Relaxed structures from a DFT study of the recoil ejection of F from the surface of initially bare cubic TaN(100), then modified (added F: 5.2 per nm²)

They can include metastable forms, forms that only their symmetry keeps from distorting, and reference structures, such as a clean host or a free molecule. Many lattices were held, and may come from another functional. Learned potentials proposed many of the starting structures, and made any amorphous part.

A slab (4 F, 32 N and 32 Ta atoms, net moment 3.6 μB), relaxed in r2SCAN with the first 32 atoms held:
68
Lattice="8.7743 0 0 0 8.7743 0 0 0 22.5" pbc="T T F"
N 0 0 2
Ta 2.194 0 2
N 4.387 0 2
Ta 6.581 0 2
Ta 0 2.194 2
N 2.194 2.194 2
Ta 4.387 2.194 2
N 6.581 2.194 2
N 0 4.387 2
Ta 2.194 4.387 2
N 4.387 4.387 2
Ta 6.581 4.387 2
Ta 0 6.581 2
N 2.194 6.581 2
Ta 4.387 6.581 2
N 6.581 6.581 2
Ta 0 0 4.194
N 2.194 0 4.194
Ta 4.387 0 4.194
N 6.581 0 4.194
N 0 2.194 4.194
Ta 2.194 2.194 4.194
N 4.387 2.194 4.194
Ta 6.581 2.194 4.194
Ta 0 4.387 4.194
N 2.194 4.387 4.194
Ta 4.387 4.387 4.194
N 6.581 4.387 4.194
N 0 6.581 4.194
Ta 2.194 6.581 4.194
N 4.387 6.581 4.194
Ta 6.581 6.581 4.194
N 0.181 0.165 6.395
N 4.553 0.181 6.395
N 2.115 2.091 6.448
N 6.479 2.115 6.448
Ta 4.283 2.359 6.385
Ta 6.747 4.283 6.385
N 0.166 4.568 6.395
N 4.568 4.553 6.396
N 2.092 6.502 6.448
N 6.502 6.478 6.448
Ta 8.67 6.746 6.385
Ta 2.36 8.67 6.385
Ta 8.71 2.344 6.492
Ta 2.344 4.322 6.493
Ta 4.323 6.731 6.492
Ta 6.731 8.709 6.492
Ta 8.706 0.011 8.441
Ta 0.012 4.319 8.441
Ta 4.319 4.399 8.441
Ta 4.399 8.706 8.441
N 2.205 0.012 8.545
N 4.4 2.204 8.545
N 6.592 4.4 8.545
N 0.013 6.592 8.545
Ta 6.682 2.138 8.659
Ta 2.139 2.295 8.66
Ta 2.295 6.525 8.659
Ta 6.526 6.682 8.66
N 6.547 0.035 8.793
N 0.036 2.159 8.792
N 2.159 4.422 8.793
N 4.423 6.546 8.792
F 2.297 2.133 10.559
F 6.522 2.296 10.559
F 6.685 6.521 10.559
F 2.134 6.683 10.558
